| Formula | Symmetry | Case | Functional | Density of states within about 0.4 eV of the Fermi level [states/eV per atom] |
|---|---|---|---|---|
| Pt8B3C | P422 | keeping the Fe8B3C lattice | PBEsol+SOC | 0.368 |